DFT results

orthorhombic ZnGeN2 [Pna21] | r2SCAN, at 0 K, by one route | spontaneous electric polarisation (Ps): 134.9 μC/cm²
monoclinic NaNbMoO6 [P21] | r2SCAN, an upper bound | energy barrier for polarization reversal: 42.4 meV atom⁻¹
Th3HgC [Pm-3m] | PBEsol | mass density: 12.04 g cm⁻³ | DOS at the Fermi level: 0.76 per eV per atom
tetragonal Li2MgAl3 [I41/amd] | PBEsol | ΔHf: -0.06 eV/atom
monoclinic ZnSe9 [C2] | r2SCAN+rVV10 | cell volume per atom: 24.9 Å³/atom
tetragonal LuOI [P4/nmm], temperature: 300 | Boltzmann equation in PET-MAD, on a structure that the potential relaxed and DFT didn't | isotropic average of the lattice thermal conductivity κl at 300 K from MLP-based BTE calculations: 6.10 W/(m·K) | largest principal value of the lattice thermal conductivity tensor at 300 K (machine learning interatomic potential, phonon BTE): 8.91 W/(m·K) | lattice thermal conductivity along the least conductive direction at 300 K (BTE, machine-learned potential): 0.47 W/(m·K) | ratio of largest to smallest principal lattice thermal conductivity at 300 K from the phonon Boltzmann equation with a machine-learnt potential: 18.78 | average lattice thermal conductivity without isotope scattering at 300 K from the Boltzmann transport equation with a machine-learned interatomic potential: 6.11 W/(m·K) | mean relative phonon linewidth at 300 K (BTE, machine-learning potential): 1.8 %
hexagonal ThMn2Al3 [P6/mmm] | PBE | site magnetic moment (max.): 2.66 μB | volume magnetization μ0M: 0.00 T | abs((N_↑ − N_↓)/(N_↑ + N_↓)) at EF: 0.0 % | ferromagnetic stabilization energy relative to the lowest competing magnetic order: -1 meV per magnetic atom
K2SnTe2 [Immm] | r2SCAN+rVV10 | calculated electronic band gap: 0.00 eV